Simulation summary

r²SCAN run on Ti6MnTe2 [P-62m] finished: states at the Fermi level = 0.68 per eV per atom
r²SCAN run on ScNiSi2 (scandium nickel silicide) [Immm, #71] finished: mean Bader charge (Sc) = 1.57 e, mean Bader charge (Ni) = -1.12 e, mean Bader charge (Si) = -0.22 e
r²SCAN run on VIr7 intermetallic [Fm-3m, #225] finished: bulk modulus = 356 GPa
r²SCAN run on Sc2TaNbGe2 [P-4m2] finished: field gradient Vzz (Ge) = -2.28 ×10²¹ V/m², field gradient's asymmetry (Ge) = 0.17, quadrupole coupling size (Ge) = 10.8 MHz, highest NQR line (Ge) = 1.80 MHz
r²SCAN run on Ba2Al3Ge (barium aluminum germanide) [Pmm2, #25] finished: formation energy = -0.43 eV/atom
r2SCAN+rVV10 run on Fr2PtH2 (francium platinum hydride) [I4/mmm, #139] finished: distance to the next valence band = 0.16 eV
r2SCAN+rVV10 run on C6H4Br2 [P21/c, #14] finished: field gradient Vzz (Br) = 73.4 ×10²¹ V/m², field gradient's asymmetry (Br) = 0.06, quadrupole coupling size (Br) = 548 MHz, highest NQR line (Br) = 274 MHz
r²SCAN run on VCoRhGa intermetallic [F-43m, #216] finished: mean Bader basin volume (V) = 9.6 Å³, mean Bader basin volume (Co) = 12.3 Å³, mean Bader basin volume (Rh) = 17.6 Å³, mean Bader basin volume (Ga) = 12.0 Å³
r2SCAN with spin–orbit coupling run on C14H30N2O14 [P-1, #2] finished: valence spin splitting = 0.00 meV, valence spin splitting coefficient α = 0.00 eV Å, conduction spin splitting = 0.00 meV, conduction spin splitting coefficient α = 0.00 eV Å
r²SCAN run on Sc2PtP [Amm2] finished: unscreened plasma energy of free electrons = 3.44 eV, least unscreened plasma energy over polarisations = 2.55 eV, lowest plasmon = 15.33 eV, sunlight absorbed by an opaque piece = 52 %, daylight through a 10 nm film = 23 %, width of hyperbolic range = 0.26 eV
r²SCAN run on Sr2NiAu intermetallic [Amm2, #38] finished: states at the Fermi level = 0.47 per eV per atom
r2SCAN+rVV10 run on Tl3PrSm2Se6 [C2/m] finished: formation energy = -1.59 eV/atom
r2SCAN+rVV10 run on CsCuNpS3 [Cmcm] finished: effective density of valence states at 300 K = 1.8e+20 per cm³, distance to the next valence band of its spin = 0.05 eV, distance to the valence top of the other spin = 0.25 eV
r²SCAN run on Pt3Bi2Se2 [I213] finished: nearest neighbours (Pt–Se) = 2.45 Å, nearest neighbours (Pt–Bi) = 2.81 Å
r²SCAN run on Yb8Si11 (ytterbium silicide) [Imm2, #44] finished: shear modulus = 51.3 GPa, Young's modulus = 122 GPa, Poisson ratio = 0.19, density = 7.25 g/cm³, hydrostatic bulk modulus = 66.3 GPa, universal anisotropy index = 0.22
r²SCAN run on MgPd4Bi intermetallic [C2/m, #12] finished: volume = 16.9 Å³/atom
r²SCAN run on Sr2Pt4ZnSn3 intermetallic [P-4m2, #115] finished: interband ε2 (0.5 eV) = 83, interband ε2 (0.75 eV) = 50, interband ε2 (1 eV) = 32, interband ε2 (1.25 eV) = 19, interband ε2 (1.5 eV) = 16, interband ε2 (2 eV) = 12
r²SCAN run on Ba6Y2Ti4O17 (barium yttrium titanium oxide) [P63/mmc, #194] finished: electrons per atom (filled shells, O 2p) = 5.1, band centre from the valence band top (filled shells, O 2p) = -2.01 eV
r2SCAN+U run on GaCu2EuSr2O7 [Ima2, #46] finished: formation energy = -2.31 eV/atom
r2SCAN+U shifted to the HSE06 gap run on Rb2LiNiF6 (rubidium lithium nickel fluoride) [I4/mmm, #139] finished: refractive index at 589 nm (across c) = 1.63, refractive index at 589 nm (along c) = 1.52
r2SCAN+U run on La5MnOs3O16 [P-1] finished: magnetic moment = 0.00 μB/atom
r²SCAN run on FePd4Cu3 intermetallic [P4/mmm, #123] finished: elastic constant (C11) = 281 GPa, elastic constant (C12) = 79.9 GPa, elastic constant (C13) = 167 GPa, elastic constant (C33) = 191 GPa, elastic constant (C44) = 107 GPa, elastic constant (C66) = 26.2 GPa
r²SCAN run on Hf2TiGa [P4/mmm] finished: colour CIELAB (L*) = 82, colour CIELAB (a*) = -1, colour CIELAB (b*) = 7, colour CIELAB (C*) = 7
r²SCAN run on U2Sn2S7 (uranium tin sulfide) [Imm2, #44] finished: nearest neighbours (Sn–S) = 2.60 Å, nearest neighbours (U–S) = 2.67 Å
r²SCAN run on HfPdPtAl [F-43m] finished: colour CIELAB (L*) = 67, colour CIELAB (a*) = 4, colour CIELAB (b*) = 1, colour CIELAB (C*) = 4
r²SCAN run on Y3Rh2PdSn3 intermetallic [P-62m, #189] finished: interband ε2 (0.5 eV) = 25, interband ε2 (0.75 eV) = 9.4, interband ε2 (1 eV) = 19, interband ε2 (1.25 eV) = 29, interband ε2 (1.5 eV) = 25, interband ε2 (2 eV) = 19
r²SCAN run on Ti2IrIn intermetallic [P4/mmm, #123] finished: absorption of a small sphere in water (400 to 700 nm) = 10 μm²/μm³, absorption of a small sphere in water (700 to 1350 nm) = 3.0 μm²/μm³
r²SCAN run on CaBi2O4 (calcium bismuth oxide) [Pnma, #62] finished: volume = 15.1 Å³/atom
r²SCAN run on La3Ga5 [Cmcm] finished: formation energy = -0.73 eV/atom
r²SCAN run on Y2Pt3ZnSn4 intermetallic [P-4m2, #115], 119Sn Mössbauer spectrum finished: mean isomer shift against CaSnO3 or SnO2 = 1.53 mm/s
r²SCAN run on La3Pd2In9 [Immm] finished: permittivity at 633 nm (ε1) = -5.2, permittivity at 633 nm (ε2) = 24
r2SCAN+rVV10 run on C14H8ClCuN4 [P2/c, #13] finished: gap slope with pressure = -4.2 meV/GPa, calculated gap slope with log volume = 0.08 eV, calculated least direct gap slope with log volume = 0.35 eV, hydrostatic bulk modulus = 18.2 GPa